SrScIr₄ in F-43m, no. 216 (+4.5% (001) biaxial strain, out-of-plane dimension fixed) was studied in SevenNet-l3i5 (machine-learned potential), where its energy relative to the unstrained cell equals 78.30 meV/atom and its mean in-plane stress, positive in tension equals 13.48 GPa. Within PBE, KNaTa₂O₆ in P4/mmm, no. 123 (under biaxial strain of -2.4% in the (110) plane) is found to have an energy relative to the unstrained cell of 19.01 meV/atom and a mean in-plane stress, positive in tension of -10.02 GPa. diamond (carbon) (under biaxial strain of -1% in the (001) plane) was studied in AIREBO (force field), where its energy relative to the unstrained cell equals 4.358 meV/atom and its mean in-plane stress, positive in tension equals -12.64 GPa. Within MACE-MPA-0 (machine-learned potential), a two-dimensional crystal of MoReS₄ (uniaxial strain ε_xx = +1%, x ∥ shortest lattice vector) is found to have an energy relative to the unstrained cell of 0.937 meV/atom and a uniaxial stress, positive in tension of 0.988 N/m.